First-principles data

## the gas-phase reaction Ru(thd)2(CO)2 → Ru(thd)(CO)2 + thd, thd: 2,2,6,6-tetramethyl-3,5-heptanedionato
PBE0-D3(BJ) results
remark: not checked against measurements
bond dissociation enthalpy at 298 K: 315.2 kJ/mol
entropy of reaction at 298 K and 1 bar: 250 J/(mol K)

## gas-phase reaction GaMe(NMe2)2 → GaMe(NMe2) + NMe2
CCSD(T)//PBE0-D3(BJ) results
remark: not checked against measurements
bond dissociation enthalpy at 298 K: 322.5 kJ/mol

## gas-phase reaction Pt(CO)3(NMe3) → Pt(CO)3 + NMe3
ωB97M-V//PBE0-D3(BJ) results
remark: not checked against measurements
bond dissociation enthalpy at 298 K: 26.9 kJ/mol
ΔrG (298 K, 1 bar): -19 kJ/mol
ΔrG (500 K, 1 bar): -52 kJ/mol
ΔrG (700 K, 1 bar): -86 kJ/mol

## gas-phase reaction Ga(OH)3 → Ga(OH)2 + OH
PBE0-D3(BJ) results
remark: not checked against measurements
bond dissociation enthalpy at 298 K: 408.4 kJ/mol
entropy of reaction at 298 K and 1 bar: 159 J/(mol K)

## gas-phase reaction Zn(acac)2(NMe3) → Zn(acac)2 + NMe3, acac: acetylacetonato
r2SCAN-D4//PBE0-D3(BJ) results
remark: not checked against measurements
bond dissociation enthalpy at 298 K: 49.1 kJ/mol

## gas-phase reaction Bi(OSiMe3)3 → Bi(OSiMe3)2 + OSiMe3
ωB97M-V//PBE0-D3(BJ) results
remark: not checked against measurements
bond dissociation enthalpy at 298 K: 349.8 kJ/mol
ΔrG (298 K, 1 bar): 288 kJ/mol
ΔrG (500 K, 1 bar): 244 kJ/mol
ΔrG (700 K, 1 bar): 200 kJ/mol

## gas-phase reaction AsBr3 → AsBr2 + Br
r2SCAN-D4//PBE0-D3(BJ) results
bond dissociation enthalpy at 298 K: 249.0 kJ/mol

## gas-phase reaction TaCl5(NH2Me) → TaCl5 + MeNH2
PBE0-D3(BJ) results
remark: not checked against measurements
bond dissociation enthalpy at 298 K: 126.0 kJ/mol
entropy of reaction at 298 K and 1 bar: 159 J/(mol K)

## gas-phase reaction SnMe2(OMe)2 → SnMe(OMe)2 + Me
ωB97M(2)//PBE0-D3(BJ) results
bond dissociation enthalpy at 298 K: 290.9 kJ/mol

## gas-phase reaction SiCl3(NMe2) → SiCl2(NMe2) + Cl
r2SCAN-D4//PBE0-D3(BJ) results
bond dissociation enthalpy at 298 K: 446.2 kJ/mol

## the gas-phase reaction InH2Cl → InHCl + H
ωB97M-V//PBE0-D3(BJ) results
remark: not checked against measurements
bond dissociation enthalpy at 298 K: 293.4 kJ/mol
ΔrG (298 K, 1 bar): 258 kJ/mol
ΔrG (500 K, 1 bar): 233 kJ/mol
ΔrG (700 K, 1 bar): 208 kJ/mol

## gas-phase reaction TaCl3 → TaCl2 + Cl
CCSD(T)//PBE0-D3(BJ) results
remark: a ground state's spin is unsure
bond dissociation enthalpy at 298 K: 462.2 kJ/mol

## gas-phase reaction LaCp2(hmds) → LaCp2 + hmds, hmds: bis(trimethylsilyl)amido
r2SCAN-D4//PBE0-D3(BJ) results
remark: not checked against measurements
bond dissociation enthalpy at 298 K: 440.0 kJ/mol

## gas-phase reaction ZrBr → Zr + Br
CCSD(T)//PBE0-D3(BJ) results
remark: not checked against measurements; spin-orbit coupling is treated only roughly; a ground state's spin is unsure
bond dissociation enthalpy at 298 K: 374.7 kJ/mol

## gas-phase reaction InH(NMe2)2 → In(NMe2)2 + H
ωB97M(2)//PBE0-D3(BJ) results
remark: not checked against measurements
bond dissociation enthalpy at 298 K: 296.9 kJ/mol

## the gas-phase reaction NbCl4(NEt2) → NbCl4 + NEt2
PBE0-D3(BJ) results
remark: not checked against measurements
bond dissociation enthalpy at 298 K: 236.9 kJ/mol
entropy of reaction at 298 K and 1 bar: 200 J/(mol K)